First-principles data

Calculations on an O atom (bonded to 1 In, 1 Ga and 1 Zn at 1.87 to 2.07 Å) in InGaZnO4 quenched into the amorphous state at 270 K ps⁻¹ (defect-free quenched configuration #4) with r2SCAN with semicore states (remark: such values missed their lab check; a learned potential made the glass) yield an oxygen-17 quadrupolar coupling C_Q of 5.59 MHz.